{"formula": "GaP (gallium(III) phosphide)", "sg": "No. 216", "case": "silicon on the phosphorus sublattice at the P-core 90° Shockley partial dislocation, Burgers vector 1/6⟨112⟩, line along ⟨110⟩, glide plane (111), core structure: glide set, with the double-period reconstruction, one defect per 15.4 Å of line", "xc": "r2SCAN", "nearest-neighbor distance of Si in bulk, q = -1 [Å]": 2.35, "Lowdin charge of Si, bulk defect in charge state -1 [e]": -0.08}